Calculations on NiCu6Zn (P4/mmm) (+0.75% biaxial strain in the (001) plane) with optPBE-vdW yield a theoretical bandgap of 0.00 eV.